Calculated properties

PBE0-D3(BJ)//ωB97X-D3(BJ) predicts that gaseous RuOF2 (name: difluorooxoruthenium) has a ΔE$_{elec}$(triplet − singlet) of 0.01 eV.
r2SCAN+rVV10 with HSE06 band edges gives interstitial C in 2H-MoTe2 (space group P63/mmc) (remark: a lower state may be missing; a charge may not be stable) a transition level ε(2+/+) measured from the VBM of 0.34 eV, a transition level ε(2+/+) measured down from the CBM of 0.85 eV, a transition level ε(+/0) measured from the VBM of 0.35 eV and a transition level ε(+/0) measured down from the CBM of 0.83 eV.
HSE06-D3(BJ)//r2SCAN+rVV10 predicts that the reaction O-H* + HfCpCl3 → O-HfCl3* + CpH (HfCpCl3 = trichloro(cyclopentadienyl)hafnium) on hydroxylated m-ZrO$_2$(-111) with 4.5 × 10¹⁴ bridging OH/cm² (slab cell with a surface area of 1.33 nm²) (remark: not checked against measurements) has an adsorbed-product state energy with respect to the isolated reactants of -2.59 eV, a reaction energy between isolated reactants and isolated products of -2.12 eV and a byproduct desorption energy, E$_{des}$ of 0.47 eV.
optB86b-vdW on r2SCAN geometries gives Co diffusion by exchange with a vacancy in Ti$_2$AlC (space group P6$_3$/mmc) (occupying the Al lattice site, associated with a missing Al atom) (remark: not checked against measurements) an E$_b$(solute–vacancy), with E$_b$ > 0 for attraction of 0.28 eV.
HSE06-D3(BJ)//r2SCAN+rVV10 predicts that MoCl5 adsorbed on a full inhibitor layer of (dimethylamino)trimethylsilane (bound by SiMe3(NMe2) + H* → SiC3H9* + C2H7N; 2.5 per nm²) on a-HfO$_2$ with an OH site density of 6.7 sites/nm² (slab cell with a surface area of 1.19 nm²) (remark: not checked against measurements; one patch of a glass that a learned potential made) has an energy of molecular adsorption, with negative values meaning bound of -0.94 eV.
r2SCAN+rVV10 on r2SCAN geometries predicts that (211) cleavage of NaCl (space group Fm-3m) (interlayer spacing 1.14 Å at the cut, mixed Na/Cl termination on both faces) (remark: not checked against measurements) has a work of cleavage into two relaxed (1×1) surfaces of 1.265 J/m², an unrelaxed work of separation (both surfaces combined) of 1.693 J/m² and a maximum traction under rigid separation (estimated at the r2SCAN peak-traction opening) of 6.67 GPa.
LAK on r2SCAN geometries gives a Zn atom (bonded to 4 O at 1.87 to 2.12 Å) in amorphous indium gallium zinc oxide with an atomic ratio of In:Ga:Zn = 2:1:1 (quenched sample no. 7, free of defects) (remark: such values missed their lab check; a learned potential made the glass) a ⁶⁷Zn NQCC (C_Q) of -32.2 MHz.
DFT-r2SCAN predicts that an O vacancy holding one H in amorphous InGaZnO4 of low density (5.53 g/cm³) (charge 0, with H bonded to Ga at 1.54 Å, and 2.76 Å from the nearest O) (remark: a learned potential made the glass) has a net charge on H by Bader partitioning of -0.36 e.
ωB97M-V/SMD//B3LYP-D4 predicts that the aqueous cleavage of the Si-H bond of Si(OSiH3)2(SiH3)-H (a cluster model of silicon's native oxide) by F⁻ (3 further explicit waters, etchant at 1 mol/L, associative path) (remark: this method missed its lab check) has a ΔE$_{elec}$ of the reactant complex vs. separated reactants of -44.8 kJ/mol, a ΔE$_{elec}$ of the intermediate (adduct) vs. separated reactants of -55.7 kJ/mol, an electronic energy of transition state 2, where the silicon–hydrogen bond breaks and hydrogen is transferred, relative to infinitely separated reactants of 10.2 kJ/mol and a relative electronic energy of the product complex (separated reactants set to zero) of -124.1 kJ/mol.
r2SCAN on r2SCAN+rVV10 geometries gives a C atom (in C5H7O2; bonded to H and 2 C) of reacted acetylacetone (enol) (split into C5H7O2 (on Ga) and H (on O)) on clean β-Ga$_2$O$_3$(010) slab (coverage = 0.73/nm2) (remark: the surface is metastable, as it has a lower form; other products may be lower) a ground-state Bader charge of C of 0.14 e, a final-state Bader charge of C, including the core-hole charge of -1.26 e and a Bader electron gain ΔN of the adsorbate in response to core ionization (overestimates the transferred charge) of 0.17.
r2SCAN ΔSCF gives the N$_{\mathrm{Se}}$-Vac$_{\mathrm{Se}}$ complex in 2H-WSe$_2$ (2H polytype, at the measured lattice, charge -1, atom: W with 1 N at 1.99 Å and 4 Se at 2.52 to 2.54 Å, 2.0 Å from the defect) (remark: such values missed their lab check, which had only other elements; the ground state's spin is unsure) a W 4f XPS chemical shift relative to the defect-free host of -0.27 eV, an initial-state component of the tungsten 4f XPS chemical shift, referenced to the defect-free host of -0.28 eV and a ΔE$_B$(W 4f) due to final-state effects (vs. the pristine host) of 0.01 eV.
PBE0-D3(BJ) on r2SCAN+rVV10 geometries predicts that one Ne atom in organosilicate glass (SiCOH) with one methyl group to three Si (modelled as Si30C10O55H30) (remark: not checked against measurements; the glass is a bond-switching model) has a gas permeation barrier, taken as the maximum insertion energy along the easiest path through the glass with respect to the free gas (median of 5 supercells) of 0.23 eV and a 5-cell median of the bottleneck energy on the easiest diffusion path through the glass, relative to the most stable site of 0.30 eV.
a mean-field microkinetic model on rev-vdW-DF2 (worse than guessing on published processes) gives thermal ALD of TiAl on Al-terminated γ-TiAl(110) from Ti(N(CH3)2)3Cp, then Al(C2H5)3 (doses: 10 Pa for 2 s then 100 Pa for 10 s, with 5 s purges) (remark: this model missed its lab check; the model has no sink for the precursor's carbon, so any that stays limits growth; no growth of TiAl, with solid C favoured; that may be false, as this functional puts deposition too far uphill; not yet steady) a net areal density of Al atoms added per cycle at 400 °C of 0.18 atoms/nm² and a net areal density of Ti atoms added per cycle at 400 °C of 0.00 atoms/nm².
r2SCAN+rVV10 gives NH$_2$/hydroxylated bixbyite Y$_2$O$_3$(111), bridging OH density 3.1 nm⁻² (intact molecule, surface coverage 0.52 nm^-2) (remark: not checked against measurements) an adsorption energy E$_{ads}$ (negative = exothermic) of -0.84 eV.
PBE0-D4//rev-vdW-DF2 gives the sublimation 1/2 Zr2(C6H15NSi)2(NMe2)4(s) → ZrC10H27N3Si(g) (C6H15NSi has SMILES CC(C)(C)[Si](C)(C)[N-2]) (molecular solid, P21/c, 2 f.u. per primitive cell) (remark: the same calculation in rev-vdW-DF2 missed its lab check on differences between like compounds) a vibrationless sublimation energy Δ$_{sub}$E at 0 K of 299.4 kJ/mol and a solid-to-gas enthalpy change at 298 K of 295.4 kJ/mol.
LAK on r2SCAN geometries predicts that a Ga atom (bonded to 4 O; 3.92 Å from the defect) at an O vacancy (charge +2; the missing O was bonded to 3 In; nearest metals In at 2.3 Å, In at 2.5 Å, In at 3.0 Å, In at 3.2 Å and In at 3.5 Å) in amorphous indium gallium zinc oxide with an atomic ratio of In:Ga:Zn = 10:1:1 (remark: such values missed their lab check; a learned potential made the glass; the sign means little, as η is near 1) has a C_Q (e²qQ/h) of ⁷¹Ga of -11.2 MHz.
r2SCAN-D4/SMD//B3LYP-D4 with no outer waters predicts that the aqueous equilibrium [Zr(OH)4(H2O)2] + C4H6O6 ⇌ [Zr(C4H3O6)(OH)(H2O)3] + 2 H2O (ligand, in any protonation state: L-tartrate) (remark: not checked against measurements, and ωB97M-V/SMD's mean absolute error on binding constants is 8.1 log units) has a logarithm of the equilibrium constant (log_10 K) at 25 °C of 11.0.
B3LYP-D4/C-PCM predicts that the first transition state for Si-N bond cleavage by HF with H$_3$O⁺ in the SiBN cluster model Si(OH)$_3$-NHBH$_2$ in water (3 further explicit waters, etchant at 1 mol/L, its parts already together, associative path; at this point: Si-F forms and 3 H transfers) has a d(Si–N) for the bond to the leaving group of 1.738 Å, an abs(ν$_{imag}$) of 188 cm-1, a length of the partially formed Si-F bond of 2.225 Å and a ∠(incoming group···central atom–leaving group) of 81 °.
rev-vdW-DF2 predicts that the reaction Mo(PhEt)2(g) + 22/3 (CH3)2NNH2(g) → Mo(s) + 22/3 CH3NCH2(g) + 22/3 HCN(g) + 26/3 CH4(g) (PhEt: ethylbenzene) (remark: this method missed its lab check, putting depositions too far uphill) has a ΔE$_{rxn}$ (electronic) of 5.11 eV, a Gibbs free energy of reaction at 200 °C and 1 bar partial pressure of each gas of -8.25 eV, a Gibbs free energy of reaction at 300 °C and 1 bar partial pressure of each gas of -10.67 eV and a Gibbs free energy of reaction at 400 °C and 1 bar partial pressure of each gas of -13.07 eV.
r2SCAN-D4/SMD//B3LYP-D4 gives the oxidation of the Si-Ge bond in the SiGe cluster model Si(GeH$_3$)$_2$F-GeH$_3$ by aqueous peracetic acid (3 extra explicit H2O, [etchant] = 1 M, multistep oxidation pathway) (remark: this method missed its lab check) a reactant-complex free energy at 25 °C, referenced to the free reactants of 23.1 kJ/mol, a Gibbs free energy change for forming the intermediate adduct from the separated reactants at 25 °C of 40.2 kJ/mol, a Gibbs energy of the second transition state relative to the separated reactants (Ge-O forms, Si-Ge breaks, O-O breaks and 2 H transfers, 25 °C) of 35.7 kJ/mol and a ΔG$_{PC}$ relative to isolated reactants (T = 25 °C) of -417.8 kJ/mol.
DFT-HSE06 predicts that a substitutional vanadium impurity in diamond cubic Si (charge 0, spin 1/2, about D2d symmetry, nucleus: Si with 4 Si at 2.36 Å, 5.94 Å from the atom with the most spin, mean of 4 alike) (remark: the ground state is unsure; sensitive to the k-mesh) has an integrated spin magnetization in the atom's Voronoi volume of -0.010 electrons, a site-projected net spin of s character (PAW sphere) of -0.001 electrons and a PAW-sphere p spin population of the atom of -0.004 electrons.
r2SCAN+rVV10 predicts that one Ar atom in non-crystalline HfSiO$_4$ (most stable site in a single supercell, center 2.63 Å from the nearest unperturbed host atom, shortest guest–host distance d(Ar–O) = 2.77 Å, static) (remark: a learned potential made the glass) has a Bader topological charge of Ar of 0.00 e, a displacement of the most displaced atom of the amorphous host of 0.16 Å and a glass strain energy of 0.06 eV.
r2SCAN+rVV10 predicts that adsorbed N$_2$O on bare Pt(111) (intact molecule, surface coverage 0.94 nm^-2) (remark: at best metastable, as a reacted form is lower in r2SCAN+rVV10) has a closest nonbonded contact between adsorbate N and surface Pt of 2.85 Å, a largest-magnitude change in N-N bond length on adsorption (signed) of 0.003 Å and a largest change in N-O bond length on adsorption of -0.001 Å.
RPBE on rescaled PBEsol geometries gives atomic hydrogen adsorbed on the (111) surface of Cu (space group Fm-3m) (H adsorbed mid-terrace on unreconstructed vicinal (332), coordinated to 2 terrace Cu, close-packed B-type steps (triangular microfacet), terrace width 11.7 Å, one H per 7.6 Å of step) (remark: not checked against measurements; sensitive to the k-mesh) an energy relative to the most stable terrace site of 0.13 eV.